According to r2SCAN+rVV10, K3PbSb3 (Cm, no. 8) has a V/N of 38 A^3/atom.